Computed values

- gallium phosphide in F-43m, P vacancy at the (111) coherent twin boundary, a rotation twin, charge +1, relative to its site in the bulk on the polar fault's lower-energy side: HSE06 on r2SCAN geometries (VASP) (remark: not checked against measurements; uncertain by about 0.005 eV from the potential step across the fault) relative energy of the site with local hexagonal stacking 1.2 Å from the fault midplane on the cation-face side -0.017 eV, site energy at 2.0 Å from the fault center toward the anion face (cubic stacking) -0.051 eV
- amorphous InGaZnO4 of low density (5.53 g/cm³), Ga atom (bonded to 4 O; 2.50 Å from the defect) at an O vacancy (charge 0; the missing O was bonded to 1 In and 2 Ga; nearest metals Ga at 1.5 Å, In at 1.7 Å, Ga at 2.5 Å, Zn at 3.3 Å and In at 3.4 Å): r2SCAN meta-GGA (remark: such values missed their lab check; a learned potential made the glass) ⁷¹Ga quadrupole coupling constant (C_Q) -22.5 MHz, EFG tensor asymmetry 0.73
- the aqueous cleavage of the Si-C bond of Si(OH)3-CH=CH2 (a cluster model of a low-k film, as made or after a plasma) by F⁻, 3 further explicit waters, etchant at 1 mol/L, associative path: PBE0-D3(BJ)/SMD//B3LYP-D4 (remark: this method missed its lab check) Gibbs energy of activation at 25 °C taken as the largest increase from the reactants or any preceding minimum 139.8 kJ/mol, log10 of the reaction rate per bond in 1/s from the Eyring equation at 25 °C with 1 M etchant -11.7
- gallium nitride in P6<sub>3</sub>mc, ordered alloy with Cd substituting for 1 of 8 Ga atoms, wurtzite structure, neutral Ga7CdN8 cell of symmetry P3m1, in shear on (10-10) along [-12-10], other stresses relaxed: RPBE shear stress (true) at 1.4% applied shear strain 0.99 GPa, shear stress (true) at 3.5% applied shear strain 2.47 GPa, shear stress (true) at 7% applied shear strain 4.92 GPa, shear stress (true) at 10.5% applied shear strain 7.33 GPa, shear stress (true) at 14% applied shear strain 9.62 GPa, shear stress (true) at 17.5% applied shear strain 11.7 GPa
- the gas-phase dissociative ionization e⁻ + AlH2(OiPr) → AlH2 + OiPr⁺ (rearranged) + 2 e⁻: B2GP-PLYP-D3(BJ)//ωB97X-D3(BJ) (remark: not checked against measurements) reaction threshold energy from thermochemistry at 0 K 10.64 eV
- aqueous protolytic equilibrium [In(C<sub>2</sub>H<sub>4</sub>NO<sub>2</sub>)(H<sub>2</sub>O)<sub>4</sub>]²⁺ ⇄ [In(C<sub>2</sub>H<sub>4</sub>NO<sub>2</sub>)(OH)(H<sub>2</sub>O)<sub>3</sub>]⁺ + H⁺, ligand, in any protonation state: glycinate: ωB97M-V/C-PCM//B3LYP-D4 with no outer waters and a literature proton hydration energy (remark: the same calculation in ωB97M-V/SMD missed its lab check) −log₁₀ K<sub>a</sub> (T = 25 °C) -5.3
- amorphous In-Ga-O with In:Ga = 1:5, O atom (bonded to 3 In and 1 Ga; 2.87 Å from the defect) at an O vacancy (charge 0; the missing O was bonded to 2 In and 2 Ga; nearest metals In at 2.0 Å, In at 2.0 Å, Ga at 2.1 Å, Ga at 2.5 Å and Ga at 3.1 Å): LAK on r2SCAN geometries (remark: such values missed their lab check; a learned potential made the glass) oxygen-17 quadrupolar coupling C_Q 2.26 MHz
- silicon-I, Fe<sub>i</sub>-Al<sub>Si</sub> complex, charge 0, spin 3/2, about Cs symmetry, nucleus: Si with 4 Si at 2.36 to 2.42 Å and 1 Fe at 2.72 Å, 2.72 Å from the atom with the most spin, mean of 2 alike: DD-PBE0 on HSE06 geometries (remark: the isotropic part lacks core polarization) ²⁹Si isotropic hyperfine coupling constant -7.00 MHz, ²⁹Si anisotropic hyperfine parameter b (with A∥ = a + 2b) -1.30 MHz
- free-standing rutile (P42/mnm) TiO<sub>2</sub>(110) slab with 4 cation layers, in-plane lattice relaxed, with areas as cut, bare: one-shot HSE06 on r2SCAN+rVV10 orbitals and geometries (remark: not checked against measurements; one-shot gaps come out too wide in this compound; the k-mesh can miss a band edge) EA (average of both surfaces) 4.34 eV, calculated electronic band gap (counting any surface states) 4.11 eV
- beta-Ga2O3 in C2/m, Mn on Ga's site, charge +1, spin 3/2, on the Ga site with 6 O at a mean 2.00 Å, about Cs symmetry, nucleus: Ga with 4 O at 1.82 to 1.87 Å, 3.35 Å from the atom with the most spin, mean of 2 alike: r2SCAN on HSE06 geometries C<sub>Q</sub>(⁶⁹Ga) 16.9 MHz, Voronoi spin population of the atom 0.004 electrons
- TiB2 in P6/mmm, slip by [0001] on (11-20), between atomic planes 1.51 Å apart: PBEsol on r2SCAN geometries (remark: not checked against measurements) unstable SFE with both in-plane and out-of-plane relaxation 4670 mJ/m²
- the gas-phase dissociation SnCl4(OH2)⁺ → SnCl4⁺ + H2O: ωB97M-V//ωB97X-D3(BJ) (remark: not checked against measurements) D(0 K) 1.25 eV
- Zn(C<sub>2</sub>H<sub>5</sub>)(ads) → Zn(ads) + C<sub>2</sub>H<sub>5</sub>(ads) on Mo(110): harmonic transition-state theory on rev-vdW-DF2 (remark: this method missed its lab check on barriers) decadic logarithm of the forward rate coefficient in s⁻¹ at 200 °C 10.1, decadic logarithm of the forward rate coefficient in s⁻¹ at 300 °C 10.4, decadic logarithm of the forward rate coefficient in s⁻¹ at 400 °C 10.6, log10(k<sub>rev</sub>/s⁻¹) at 300 °C, per site at unit coverages 4.6
- reaction NbH3Cp2(g) + 8 SiH3Cl(g) → NbSi2(s) + 2 cyclo[CH(SiH3)CHCHCHCH](g) + 4 SiCl2(g) + 21/2 H2(g): ωB97M(2) with measured sublimation enthalpies and rev-vdW-DF2's formation energy of the solid (remark: the same calculation in ωB97M-V missed its lab check) 298 K reaction enthalpy 4.97 eV
- wurtzite beryllium oxide in P6<sub>3</sub>mc, point defect S<sub>O</sub>: r2SCAN with HSE06 band edges zero-phonon line for electron capture in charge state +1 7.77 eV, lattice relaxation energy for electron capture by the +1 charge state 1.50 eV, mean energy of the phonons coupled to electron capture by a center of charge +1 94 meV, lower bound on the HR factor for electron capture at charge +1 15.9, classical barrier height E<sub>b</sub> for radiationless electron capture at defect charge +1 6.55 eV, emission FWHM at room temperature for electron capture in charge state +1 0.91 eV
- amorphous oxide with a metal composition of In:Ga:Zn = 4:2:3, O atom (bonded to 1 In, 1 Ga and 1 Zn; 3.42 Å from the defect) at interstitial H (charge +1; as a hydroxyl; nearest metals Zn at 2.3 Å, Zn at 2.6 Å, Zn at 2.7 Å, In at 2.8 Å and In at 2.8 Å): HSE06 on r2SCAN geometries (remark: such values missed their lab check; a learned potential made the glass) oxygen-17 quadrupolar coupling C_Q 5.15 MHz
- Mg at an Ta site in a-TaN, mean over sites: r2SCAN meta-GGA (remark: not checked against measurements; a learned potential made the glass) substitutional defect formation energy (bulk Mg and bulk Ta reservoirs) 0.44 eV
- MgCu<sub>2</sub> in Fd-3m, averaged over orientations, single crystal with fully diffuse surfaces: PBEsol + a Boltzmann size-effect model (remark: not checked against measurements; its bulk resistivity comes from a calculation that missed its lab check) line resistivity at 295 K (5 nm CD, aspect ratio 1) 20.6 μΩ cm, line resistivity at 295 K (10 nm CD, aspect ratio 1) 12.5 μΩ cm, line resistivity at 295 K (20 nm CD, aspect ratio 1) 8.41 μΩ cm, line resistivity at 295 K (50 nm CD, aspect ratio 1) 5.91 μΩ cm
- SiF<sub>4</sub> adsorbed on a bare Si<sub>0.5</sub>Ge<sub>0.5</sub>(100) slab, p(2×2), dimers buckled, coverage 0.82 per nm², intact: r2SCAN+rVV10 (remark: one random arrangement of the alloy; at best metastable, as a reacted form is lower in r2SCAN+rVV10) adsorbate net charge from Bader analysis -0.06 e, adsorption-induced vacuum level shift 0.00 eV
- Pt<sub>5</sub>Bi<sub>8</sub>I<sub>3</sub> in C2/m, r2SCAN structure, axes b < c < a: HSE06 + Boltzmann transport with a constant mean free path (remark: the same calculation in r2SCAN missed its lab check; without dispersion, so weakly bound layers or chains may lie too far apart; so anisotropic that a polycrystal's value can lie far from the mean) n<sub>H</sub>(295 K) from the magnitude of the mean Hall coefficient 0.315 ×10²² cm⁻³, Hall mobility per nm of mean free path at 295 K 3.89 cm²/Vs
- clean NiSi(010) surface (indexed in Pnma with b as the shortest axis), C atom (bonded to H and 2 C, and to Si of the surface) of intact adsorbed MgCp2, coverage 0.89 per nm²: RPBE ΔSCF on r2SCAN+rVV10 geometries (remark: not checked against measurements; the thin slab distorts; the surface is metastable, as it has a lower form; partly dissociated, with a bond stretched by over 18%; at best metastable, as a reacted form is lower) core-level C 1s binding-energy shift (relative to C bonded to H, 2 C and Mg in gaseous MgCp2, after adding the adsorbate-free surface's work function) -0.99 eV
- B-tantalum pentoxide, point defect W<sub>i</sub>, with the pure elements as reservoirs: r2SCAN with HSE06 band edges (remark: a lower state may be missing; an unsure finite-size correction; not checked against measurements) formation energy (E<sub>F</sub> = E<sub>g</sub>/2) -1.94 eV, lowest-formation-energy charge state at midgap 6 e
- Ru(0001)-p(2×2)-O (θ = 1/4, hcp sites), Cl atom (in Cl2Si; bonded to Si, and to Ru of the surface) of reacted SiHCl3 (split into Cl2Si (on O and Ru), H (on Ru) and Cl (on Ru)), coverage 0.99 per nm²: RPBE ΔSCF on r2SCAN+rVV10 geometries (remark: its lab check passed, but had no case like this; other products may be lower) Cl 2p3/2 XPS peak position on a Fermi-referenced binding-energy scale calibrated with one measured line 198.85 eV
- the gas-phase dissociative electron attachment e⁻ + CoCl2(PMe3) → CoCl(PMe3) + Cl⁻: B2GP-PLYP-D3(BJ)//ωB97X-D3(BJ) (remark: not checked against measurements) reaction threshold energy from thermochemistry at 0 K -0.33 eV